{"formula": "As2 Ba1 Mg2 O8", "sg": "#148", "xc": "AFQMC on cohesion (with the RPA's size correction)", "cohesive energy by AFQMC [eV per atom]": 4.96, "share of the cohesive energy that comes from correlation [%]": 41}
{"formula": "P1 Ru2 Si1", "sg": "#4", "case": "NM calculation", "xc": "r²SCAN", "bulk modulus [GPa]": 166}
{"formula": "S5 Si2 Sr1", "sg": "#227", "xc": "r²SCAN", "density [g/cm³]": 2.64, "energy above competing phases [meV/atom]": -4, "cohesive energy [eV/atom]": 4.47}
{"formula": "As1 Cs1 Te2 Ti2", "sg": "#123", "case": "double counting: fixed, kelvin: 600", "xc": "PBEsol+DMFT at 600 K with a fixed double counting, paramagnetic", "paramagnet's gap by DMFT [eV]": 0.0, "mass enhancement by DMFT": 2.9, "electronic heat capacity coefficient γ by DMFT, per formula unit [mJ/(mol K²)]": 64.5, "paramagnet's largest lasting local moment along one axis by DMFT [μB]": 0.9, "largest instantaneous local moment along one axis by DMFT [μB]": 1.70}
{"formula": "technetium nickel phosphide (TcNiP)", "sg": "#62", "xc": "r²SCAN", "volume [Å³ per atom]": 11.8}
{"formula": "ScCoAs", "sg": "Pnma", "xc": "r²SCAN", "computed band gap [eV]": 0.00}
{"formula": "rhombohedral perovskite BiAlO₃", "xc": "r2SCAN+rVV10", "volume [Å³ per atom]": 11.0}
{"formula": "CPNCl2", "sg": "P21/m", "xc": "r2SCAN+D4", "volume [Å³ per atom]": 24.0}